With r2SCAN+rVV10 with HSE06 band edges, we obtain for Fm-3m Li2S(111) on P21/m PbTi3O7(101) a valence offset (film less substrate) of 1.23 eV and a conduction offset (film less substrate) of 2.26 eV.